Computed values

[r2SCAN+rVV10] clean (101) face of TiO₂ in the anatase structure, surface Ti atom (bonded to 5 O, and to F of the adsorbate; 0.7 Å below the adsorbate-free surface's top heavy atom; one of 2 alike) beside intact adsorbed SiF4, at a coverage of 0.86/nm² (remark: at best metastable, as a reacted form is lower): min. Ti-O bond distance = 1.82 Å, largest bond length d(Ti–O) = 2.11 Å, bond length between surface Ti and adsorbate F = 2.10 Å